Computed values

Calculations on a Zn atom (bonded to 4 O; 4.00 Å from the defect) at an O vacancy holding two H (charge +2; as one H on metal and a hydroxyl; the missing O was bonded to 2 In and 2 Zn; nearest metals Zn at 1.9 Å, Zn at 1.9 Å, In at 2.6 Å, In at 2.9 Å and Zn at 3.3 Å) in a-InZnO (In:Zn = 1:5) with HSE06 on r2SCAN geometries (remark: such values missed their lab check; a learned potential made the glass) yield a ⁶⁷Zn quadrupolar coupling constant C_Q of -22.0 MHz. Calculations on a Zn atom (bonded to 4 O; 3.36 Å from the defect) at an O vacancy holding one H (charge -1; as H on metal; the missing O was bonded to 2 Ga and 1 Zn; nearest metals Zn at 1.7 Å, Ga at 1.7 Å, Ga at 2.1 Å, Zn at 3.4 Å and Ga at 3.5 Å) in amorphous Ga-Zn oxide (Ga:Zn = 1:1) with HSE06 on r2SCAN geometries (remark: such values missed their lab check; a learned potential made the glass; metals trap two of the electrons) yield a ⁶⁷Zn quadrupolar coupling constant C_Q of 27.5 MHz. With LAK on r2SCAN geometries, we obtain for a Zn atom (bonded to 5 O; 3.98 Å from the defect) at an O vacancy holding one H (charge -1; as H on metal; the missing O was bonded to 1 Ga and 3 Zn; nearest metals Zn at 1.8 Å, Zn at 1.9 Å, Zn at 1.9 Å, Ga at 2.3 Å and Zn at 3.2 Å) in a-GaZnO (Ga:Zn = 1:2) (remark: such values missed their lab check; a learned potential made the glass; metals trap two of the electrons, and in HSE06 such forms are almost never as stable as charge +1) a ⁶⁷Zn quadrupolar coupling constant C_Q of 19.5 MHz. With LAK on r2SCAN geometries, we obtain for a Zn atom (bonded to 4 O; 2.89 Å from the defect) at an O vacancy holding one H (charge +1; as H on metal; the missing O was bonded to 3 Zn; nearest metals Zn at 1.7 Å, Zn at 1.8 Å, Zn at 2.7 Å, Zn at 2.9 Å and Zn at 3.2 Å) in a-InZnO (In:Zn = 1:2) (remark: such values missed their lab check; a learned potential made the glass; the sign means little, as η is near 1) a ⁶⁷Zn quadrupolar coupling constant C_Q of -22.8 MHz. With LAK on r2SCAN geometries, we obtain for a Zn atom (bonded to 4 O; 3.67 Å from the defect) (the higher in coupling of 2 such) at an O vacancy (charge +2; the missing O was bonded to 2 Ga and 1 Zn; nearest metals Ga at 1.9 Å, Zn at 2.2 Å, Zn at 3.3 Å, Zn at 3.5 Å and Zn at 3.5 Å) in amorphous Ga-Zn oxide (Ga:Zn = 1:5) (remark: such values missed their lab check; a learned potential made the glass; includes a lasting rearrangement of the glass) a ⁶⁷Zn quadrupolar coupling constant C_Q of 20.0 MHz. Calculations on a Zn atom (bonded to 5 O; 3.66 Å from the defect) at an O vacancy with one H 2.8 Å away (charge -1; as H on metal; the missing O was bonded to 2 Ga and 2 Zn; the metals nearest to the vacant site are Ga at 1.5 Å, Ga at 1.6 Å, Zn at 2.5 Å, Zn at 2.8 Å and Ga at 3.6 Å) in low-density amorphous InGaZnO4 (5.24 g/cm³) with HSE06 on r2SCAN geometries (remark: such values missed their lab check; a learned potential made the glass; metals trap two of the electrons, and in HSE06 such forms are almost never as stable as charge +1) yield a ⁶⁷Zn quadrupolar coupling constant C_Q of 9.4 MHz. With LAK on r2SCAN geometries, we obtain for a Zn atom (bonded to 6 O; 3.43 Å from the defect) at an O vacancy holding two H (charge +2; as one H on metal and a hydroxyl; the missing O was bonded to 2 Ga and 2 Zn; nearest metals Ga at 1.7 Å, Ga at 2.3 Å, Zn at 2.4 Å, Zn at 2.5 Å and Ga at 3.5 Å) in a-GaZnO (Ga:Zn = 2:1) (remark: such values missed their lab check; a learned potential made the glass) a ⁶⁷Zn quadrupolar coupling constant C_Q of 19.1 MHz. With r²SCAN, we obtain for a Zn atom (bonded to 5 O at 1.94 to 2.23 Å) in amorphous indium gallium zinc oxide with an atomic ratio of In:Ga:Zn = 1:2:1 (pristine, quenched model 5) (remark: such values missed their lab check; a learned potential made the glass) a ⁶⁷Zn quadrupolar coupling constant C_Q of -13.6 MHz and a ηQ of 0.68. Calculations on a Zn atom (bonded to 4 O; 3.74 Å from the defect) at an O vacancy holding one H (charge -1; as H on metal; the missing O was bonded to 1 Ga and 2 Zn; nearest metals Ga at 1.8 Å, Zn at 1.9 Å, Zn at 2.5 Å, Ga at 2.9 Å and Zn at 3.4 Å) in amorphous In-Ga-Zn oxide (In:Ga:Zn = 1:3:6) with r²SCAN (remark: such values missed their lab check; a learned potential made the glass; it may ionize in a larger cell; metals trap two of the electrons, and in HSE06 such forms are almost never as stable as charge +1) yield a ⁶⁷Zn quadrupolar coupling constant C_Q of -25.6 MHz and a ηQ of 0.73. Calculations on a Zn atom (bonded to 5 O; 3.69 Å from the defect) at interstitial H (charge -1; as H on metal; nearest metals Zn at 1.7 Å, In at 2.1 Å, In at 2.2 Å, In at 3.0 Å and In at 3.0 Å) in a-InZnO (In:Zn = 2:1) with r²SCAN (remark: such values missed their lab check; a learned potential made the glass; usually not the lowest form at this charge) yield a ⁶⁷Zn quadrupolar coupling constant C_Q of 14.1 MHz and a ηQ of 0.72.